Calculated properties

crystal, system, method, remark, bond dissociation energy (BDE) at 0 K [eV]
the gas-phase dissociation Ge(Me-amd)2 → Ge(Me-amd) + Me-amd, "Me-amd: N,N'-dimethylacetamidinato", PBE0-D3(BJ)//ωB97X-D3(BJ), not checked against measurements, 2.93
gas-phase dissociation Y(OH)(OEt)2 → Y(OH)(OEt) + OEt, -, PBE0-D3(BJ)//ωB97X-D3(BJ), not checked against measurements; a structure keeps a stray imaginary mode, 4.47
the gas-phase dissociation CoEt(CO)4 → CoEt(CO)3 + CO, -, B2GP-PLYP-D3(BJ)//ωB97X-D3(BJ), not checked against measurements, 1.14